We ran PBEsol on a random distribution of W on the Ti sublattice of TiSi2 (space group No. 70) (19% of Ti sites, equivalent to 6.2 per 100 total lattice sites) and found that its mass per unit volume is 5.24 g cm⁻³ and its volume dilatation referred to a perfect lattice of as many sites (uncertain by no less than 0.5 percentage points) is -0.9 %.